{"compound": "P at the Σ11 (113)[11̄0] symmetric tilt grain boundary of fcc Ag", "system": "one solute atom per 0.70 nm²", "method": "DFT-PBEsol", "remark": "the same calculation in r2SCAN missed its lab check", "lowest segregation energy, referenced to a substitutional site in bulk Ag (negative values favour segregation) [eV]": -0.13}